r2SCAN gives the (10-12) surface of ThGe (P63/mmc) a γ_surf of 1.32 J m-2.
r2SCAN predicts that Mg6Ta10C15 (Im-3m) (remark: the magnetic order is undecided) has a magnetic moment per atom of 0.03 Bohr magnetons per atom.
r2SCAN+rVV10 predicts that YIn2Te4 (R-3m) has an interlayer sliding barrier of 2.92 meV/Å² and a barrier height for layer gliding (at the higher-barrier gap where there are two) of 2.92 meV/Å².
HSE06 predicts that Mg3Cd2S5 (I-4m2) has a theoretical minimum vertical gap between the valence and conduction bands of 3.14 eV and a theoretical fundamental gap including spin–orbit effects of 3.12 eV.
r2SCAN predicts that Ca3Hf2O7 (Cmc2_1) has a crystallographic density Dx of 6.13 g/cm^3, a formation energy ΔEcp relative to the most competing phases of 20 meV atom⁻¹ and a cohesive energy Ec of 6.80 eV/atom.
PBEsol predicts that the Zn12As7Te2 (100) surface (C2/m) (remark: perhaps lowered by a distortion) has a γ_surf of 0.46 J m-2.
HSE06 gives TiSiO4 (Cmcm) a formation energy per atom of -2.91 eV/atom.
r2SCAN gives the (100) surface of Pt5Cu2Si (Pbam) a γ_surf of 1.84 J m-2.
r2SCAN gives the CdZnTe2 (100) surface (P-4m2) a γ_surf of 0.28 J m-2.
r2SCAN gives Rh2TiSn (I4/mmm) a magnetic moment per atom of 0.00 Bohr magnetons per atom.
r2SCAN+rVV10 gives MgHgIn4Se8 (Pm) an atomic volume of 27.5 Å³/atom.
r2SCAN predicts that Ni9Rh3SnSb8Te7 (P3m1) has an atomic volume of 20.9 Å³/atom.
HSEsol predicts that BeZrN2 (P3m1) has an atomic volume of 10.4 Å³/atom.
G0W0 with spin-orbit coupling gives Ca3GeSe3S (R3m) a theoretical band-gap energy of 1.69 eV.
r2SCAN predicts that Heusler Ru2TiGa has a crystallographic density Dx of 9.54 g/cm^3, a formation energy ΔEcp relative to the most competing phases of -15 meV atom⁻¹, a cohesive energy Ec of 5.71 eV/atom and a total density of states (TDOS) at EF of 0.79 per eV per atom.
r2SCAN predicts that the CaTiN2 (150) surface (Cmc2_1) has a γ_surf of 1.26 J m-2.
r2SCAN predicts that LaRhSi (P4/nmm) has an atomic volume of 22.0 Å³/atom.
r2SCAN+rVV10 gives Mg2HfTiN4 (P2/m) a magnetic moment per atom of 0.00 Bohr magnetons per atom.
r2SCAN gives ThMnCu4 (F-43m) a formation energy per atom of -0.11 eV/atom.
HSE06 predicts that Ag2S (Pn-3m) has a magnetic moment per atom of 0.00 Bohr magnetons per atom.
r2SCAN gives Ca2AgO2Cl (R-3m) a formation energy per atom of -2.35 eV/atom.
r2SCAN gives SrBiO2I (Cmcm) a crystallographic density Dx of 6.49 g/cm^3 and a cohesive energy Ec of 4.22 eV/atom.
r2SCAN predicts that the V6TcRu (100) surface (I4/mmm) has a γ_surf of 3.11 J m-2.
r2SCAN predicts that the Li6CuAl2 (12-32) surface (R-3m) has an electron work function of 3.11 eV.
r2SCAN+U predicts that Co8OsO4(SO4)7 (Cmm2) has a crystallographic density Dx of 4.24 g/cm^3.
HSE06 predicts that Ca3Ga2Te2O12 (I-42d) has a theoretical band-gap energy of 3.38 eV.
r2SCAN+rVV10 gives CsGaGe4Se10 (I-4) a modulus of rigidity of 6 GPa and an E of 16 GPa.
r2SCAN+rVV10 predicts that CuB2C8N8 (C2/m) (remark: the magnetic order is undecided) has a maximum magnetic moment on an individual atom of 0.75 μ_B, a saturation magnetization of 0.04 T and an E(lowest non-FM order) − E(FM) of 0.0 meV per magnetic atom.
r2SCAN+rVV10 gives the (001) surface of Bi3Mn2SbS8 (Cm) (another cut) a γ_surf of 0.33 J m-2.
r2SCAN predicts that interstitial H in W3Mo3Ge2Si10 (Cmmm) (remark: in a cell of 36 atoms) has a binding energy Eb of one inserted H atom of -1.38 eV and an effective volume of one added hydrogen atom of 3.1 Å³.
HSE06 predicts that LiSrP (P6_3/mmc) has a magnetic moment per atom of 0.00 Bohr magnetons per atom.
LDA gives CaHf15C8N8 (Pm) a magnetic moment per atom of 0.00 Bohr magnetons per atom.